Computed values

Q: What does ωB97M-V/SMD//B3LYP-D4 give for rupture of the silicon–carbon bond of the low-k organosilicate model compound Si(OSiH3)(OH)2-CH3 by the HF2⁻ anion in an aqueous medium (3 additional explicit water molecules, 1 M etchant, associative pathway, not the lowest path found) (remark: this method missed its lab check)?
A: The activation free energy at 25 °C (largest rise from the reactants or any earlier minimum) is 159.2 kJ/mol.

Task: estimate the PBEsol on r²SCAN+rVV10 geometries result for r-TiO2 (rutile phase) ((110) film clamped to the lattice of MoO2, space group Imma, the ideal rutile cell's axes a ≤ b) (remark: not checked against measurements).
Answer: average titanium Born charge along a 5.41 e, mean Ti BEC along b 5.41 e, ⟨Z*_cc⟩ of Ti 7.34 e, average oxygen Born charge along a -2.70 e, mean O BEC along b -2.70 e and ⟨Z*_cc⟩ of O -3.67 e